V substituting for Nb (next to 13 Nb and 1 Pd) in Nb2Pd (space group P4/nmm) (1 in 16) was studied in r²SCAN, where its density of states within about 0.4 eV of the Fermi level equals 0.796 states/eV per atom.
Within PBEsol, Re at the W position in WRh3 (space group P6_3/mmc) (doped with 16.7% rhenium) is found to have a density of states within about 0.4 eV of the Fermi level of 0.755 states/eV per atom.
RhCu (space group I4_1/amd) was studied in BEEF-vdW, where its density of states within about 0.4 eV of the Fermi level equals 1.183 states/eV per atom.
χ-WCo3 was studied in BLYP, where its density of states within about 0.4 eV of the Fermi level equals 0.864 states/eV per atom, its spin polarisation near the Fermi level equals -4.83 % and its largest spin moment on one atom equals 0.346 μB.